First-principles data

crystal; space group; case; functional; theoretical energy band gap [eV]; experimental value
hafnium titanate; I-4m2; (1 0 0) surface, 9.7-Å-thick slab; DFT-LDA; 2.31; HfTiO4 (orthorhombic, Pbcn): optical gap = 3.42 eV (film, annealed, indirect allowed transition, XPS Hf:Ti 0.38:0.62, optical absorption)
karrooite (magnesium dititanate); -; -; GGA-PBE; 2.78; band gap = 3.4 eV (pseudobrookite)